First-principles data

formula & system & method & remark & vertical emission energy for radiative hole capture at charge state +2 [eV] & vertical excitation energy from the VBM to the defect level, initial charge state +3 [eV] \\
\hline
baddeleyite-type HfO2 & titanium substituting for hafnium paired with interstitial nitrogen (Ti_Hf–N_i), net spin moment: 0 μB for charge +3, 1 μB for charge +2, metastable defect configuration for charge +2 & DFT (r2SCAN) & it has rearranged away from the named sites; the host also self-traps holes; such energies were too low in their lab check & 1.79 & 3.66 \\